DFT results

Q: What does DFT (r2SCAN) give for DyWO4Br (P-1)?
A: The nearest-neighbour bond length d(W–O) is 1.76 Å, the nearest-neighbour bond length d(Dy–O) is 2.24 Å and the nearest-neighbour bond length d(Dy–Br) is 2.89 Å.

Task: estimate the DFT (r2SCAN) result for Mn$_2$CrVSe$_6$ (No. 146).
Answer: nearest-neighbour bond length d(V–Se) 2.53 Å, nearest-neighbour bond length d(Cr–Se) 2.54 Å and nearest-neighbour bond length d(Mn–Se) 2.55 Å

Task: estimate the DFT (r2SCAN) result for ScSbO4 (I41md).
Answer: nearest-neighbour bond length d(Sb–O) 1.94 Å and nearest-neighbour bond length d(Sc–O) 2.04 Å

Q: What does r²SCAN+rVV10 give for La$_4$Se$_7$S (No. 1)?
A: The d$_{NN}$(Se–Se) is 2.47 Å, the nearest-neighbour bond length d(La–S) is 2.95 Å and the nearest-neighbour bond length d(La–Se) is 3.00 Å.

Task: estimate the r²SCAN+rVV10 result for SrSnTeSe (Pmm2).
Answer: nearest-neighbour bond length d(Sn–Se) 2.85 Å, nearest-neighbour bond length d(Sr–Se) 3.16 Å and nearest-neighbour bond length d(Sn–Te) 3.17 Å

Q: What does r²SCAN+rVV10 give for C$_{10}$H$_{16}$N$_6$NiO$_6$ (No. 14)?
A: The nearest-neighbour bond length d(Ni–N) is 2.01 Å.

Task: estimate the DFT (r2SCAN) result for Ti$_3$PO (No. 63).
Answer: nearest-neighbour bond length d(Ti–O) 2.02 Å and nearest-neighbour bond length d(Ti–P) 2.46 Å

Task: estimate the DFT (r2SCAN) result for ScZn$_{12}$ (No. 139).
Answer: d$_{NN}$(Zn–Zn) 2.53 Å and nearest-neighbour bond length d(Sc–Zn) 3.05 Å

Q: What does DFT (r2SCAN) give for Fe2Ni5Rh5 (C2/m)?
A: The nearest-neighbour bond length d(Fe–Rh) is 2.54 Å, the nearest-neighbour bond length d(Fe–Ni) is 2.55 Å, the d$_{NN}$(Ni–Ni) is 2.56 Å and the d$_{NN}$(Rh–Rh) is 2.58 Å.

Q: What does DFT (r2SCAN) give for Y$_3$Ag$_2$Au (No. 123)?
A: The nearest-neighbour bond length d(Y–Au) is 3.10 Å and the nearest-neighbour bond length d(Y–Ag) is 3.13 Å.

Q: What does DFT (r2SCAN) give for Sc$_2$ZrN$_2$ (No. 166)?
A: The nearest-neighbour bond length d(Sc–N) is 2.20 Å and the nearest-neighbour bond length d(Zr–N) is 2.31 Å.

Q: What does r²SCAN+rVV10 give for C$_{10}$H$_{16}$B$_2$N$_2$O$_2$ (No. 15)?
A: The nearest-neighbour bond length d(C–H) is 1.08 Å, the nearest-neighbour bond length d(C–O) is 1.36 Å and the nearest-neighbour bond length d(B–N) is 1.40 Å.

Task: estimate the DFT (r2SCAN) result for Pd$_3$ZnSb$_8$ (No. 148).
Answer: nearest-neighbour bond length d(Pd–Sb) 2.69 Å and nearest-neighbour bond length d(Zn–Sb) 2.78 Å

Q: What does r²SCAN+rVV10 give for CsCuAmSe$_3$ (No. 63)?
A: The nearest-neighbour bond length d(Cu–Se) is 2.39 Å, the nearest-neighbour bond length d(Am–Se) is 2.81 Å and the nearest-neighbour bond length d(Cs–Se) is 3.58 Å.

Task: estimate the r²SCAN+rVV10 result for Sr$_2$EuSbBr$_3$ (No. 123).
Answer: nearest-neighbour bond length d(Eu–Sb) 3.17 Å and nearest-neighbour bond length d(Sr–Br) 3.17 Å

Task: estimate the r²SCAN+rVV10 result for BaCaSnBr6 (P42nm).
Answer: nearest-neighbour bond length d(Ca–Br) 2.89 Å, nearest-neighbour bond length d(Sn–Br) 2.97 Å and nearest-neighbour bond length d(Ba–Br) 3.15 Å

Task: estimate the DFT (r2SCAN) result for PbAlSbO$_6$ (No. 163).
Answer: nearest-neighbour bond length d(Al–O) 1.90 Å, nearest-neighbour bond length d(Sb–O) 1.98 Å and nearest-neighbour bond length d(Pb–O) 2.20 Å

Task: estimate the DFT (r2SCAN) result for La$_6$Ni$_2$N (No. 14).
Answer: nearest-neighbour bond length d(La–N) 2.52 Å and nearest-neighbour bond length d(La–Ni) 2.73 Å

Task: estimate the DFT (r2SCAN) result for Ta$_{10}$Ga$_6$B (No. 162).
Answer: nearest-neighbour bond length d(Ta–B) 2.31 Å, d$_{NN}$(Ta–Ta) 2.64 Å and nearest-neighbour bond length d(Ta–Ga) 2.68 Å

Q: What does DFT (r2SCAN) give for BaAgAlGe2 (I-4m2)?
A: The d$_{NN}$(Ge–Ge) is 2.61 Å, the nearest-neighbour bond length d(Ag–Ge) is 2.69 Å, the nearest-neighbour bond length d(Al–Ge) is 2.69 Å and the nearest-neighbour bond length d(Ba–Ge) is 3.48 Å.

Task: estimate the r²SCAN+U result for LiZnVF6 (P321).
Answer: nearest-neighbour bond length d(V–F) 1.92 Å, nearest-neighbour bond length d(Li–F) 1.97 Å and nearest-neighbour bond length d(Zn–F) 2.00 Å

Q: What does DFT (r2SCAN) give for Cu12ZnAl3 (P4/mmm)?
A: The nearest-neighbour bond length d(Cu–Al) is 2.56 Å, the d$_{NN}$(Cu–Cu) is 2.56 Å and the nearest-neighbour bond length d(Cu–Zn) is 2.56 Å.

Task: estimate the r²SCAN+rVV10 result for Rb$_3$Tl$_3$ZnCl$_8$ (No. 166).
Answer: nearest-neighbour bond length d(Zn–Cl) 2.51 Å, nearest-neighbour bond length d(Tl–Cl) 3.15 Å and nearest-neighbour bond length d(Rb–Cl) 3.18 Å

Task: estimate the r²SCAN+rVV10 result for C$_2$H$_3$ClCu$_2$N$_4$S (No. 15).
Answer: nearest-neighbour bond length d(C–H) 1.09 Å, d$_{NN}$(N–N) 1.31 Å, nearest-neighbour bond length d(C–N) 1.34 Å, nearest-neighbour bond length d(C–S) 1.74 Å, nearest-neighbour bond length d(Cu–N) 1.95 Å and nearest-neighbour bond length d(Cu–Cl) 2.34 Å

Q: What does DFT (r2SCAN) give for In$_{14}$Sn$_5$S$_{26}$ (No. 8)?
A: The nearest-neighbour bond length d(In–S) is 2.48 Å and the nearest-neighbour bond length d(Sn–S) is 2.66 Å.

Q: What does r²SCAN+rVV10 give for At$_4$Cl (No. 1)?
A: The nearest-neighbour bond length d(At–Cl) is 2.56 Å and the d$_{NN}$(At–At) is 2.99 Å.

Task: estimate the DFT (r2SCAN) result for NaIrIn$_3$ (No. 65).
Answer: nearest-neighbour bond length d(Ir–In) 2.61 Å and nearest-neighbour bond length d(Na–Ir) 3.13 Å

Task: estimate the r²SCAN+U result for MnAlGeO$_5$ (No. 58).
Answer: nearest-neighbour bond length d(Ge–O) 1.73 Å, nearest-neighbour bond length d(Al–O) 1.79 Å and nearest-neighbour bond length d(Mn–O) 1.90 Å

Task: estimate the DFT (r2SCAN) result for TaMoCo$_6$ (No. 187).
Answer: d$_{NN}$(Co–Co) 2.44 Å, nearest-neighbour bond length d(Mo–Co) 2.55 Å and nearest-neighbour bond length d(Ta–Co) 2.55 Å

Task: estimate the r²SCAN+U+rVV10 result for RbMoBr$_6$ (No. 15).
Answer: nearest-neighbour bond length d(Mo–Br) 2.48 Å and nearest-neighbour bond length d(Rb–Br) 3.42 Å

Q: What does DFT (r2SCAN) give for CaCu5Ga2 (Immm)?
A: The nearest-neighbour bond length d(Cu–Ga) is 2.43 Å and the nearest-neighbour bond length d(Ca–Ga) is 3.04 Å.

Q: What does DFT (r2SCAN) give for Sc$_3$InCN (No. 164)?
A: The nearest-neighbour bond length d(Sc–C) is 2.20 Å, the nearest-neighbour bond length d(Sc–N) is 2.21 Å and the nearest-neighbour bond length d(Sc–In) is 3.18 Å.